{"compound": "diamond cubic silicon", "system": "V_Si–F_i pair, charge 0, spin 1/2, about Cs symmetry, nucleus: F with 1 Si at 1.64 Å, part of the defect, 2.88 Å from the atom with the most spin", "method": "HSE06", "remark": "in a test radical the isotropic part was over 25% off the all-electron value", "isotropic ¹⁹F hyperfine coupling constant [MHz]": 129, "¹⁹F axial hyperfine parameter (A∥ − a_iso)/2 [MHz]": 18.0}
{"compound": "alpha-quartz silicon dioxide", "system": "C_O–F_i pair, charge 0, spin 1/2, about C1 symmetry, nucleus: F with 1 C at 1.36 Å, part of the defect, 1.36 Å from the atom with the most spin", "method": "DD-PBE0 on HSE06 geometries", "isotropic ¹⁹F hyperfine coupling constant [MHz]": 171, "¹⁹F axial hyperfine parameter (A∥ − a_iso)/2 [MHz]": 217, "spin-up minus spin-down electron count in the atom's Voronoi cell [electrons]": 0.093}
{"compound": "wurtzite GaN", "space_group": "P63mc", "system": "interstitial F next to interstitial H, charge +1, spin 1/2, about C1 symmetry, nucleus: F with 2 Ga at 1.88 to 1.91 Å and 1 N at 2.07 Å, part of the defect, 2.07 Å from the atom with the most spin", "method": "HSE06", "remark": "a lower, rearranged state exists; in a test radical the isotropic part was over 25% off the all-electron value", "isotropic ¹⁹F hyperfine coupling constant [MHz]": 526, "¹⁹F axial hyperfine parameter (A∥ − a_iso)/2 [MHz]": 178}
{"compound": "monoclinic hafnium dioxide", "system": "F_O–H_i pair, charge -1, spin 1/2, on the O site with 3 Hf at a mean 2.08 Å, about C1 symmetry, nucleus: F with 1 H at 2.14 Å and 3 Hf at 2.18 to 2.27 Å, part of the defect, 2.19 Å from the atom with the most spin", "method": "PBEsol on HSE06 geometries", "remark": "this charge is never the stable one; in a test radical the isotropic part was over 25% off the all-electron value", "isotropic ¹⁹F hyperfine coupling constant [MHz]": 15.8, "¹⁹F axial hyperfine parameter (A∥ − a_iso)/2 [MHz]": 5.04}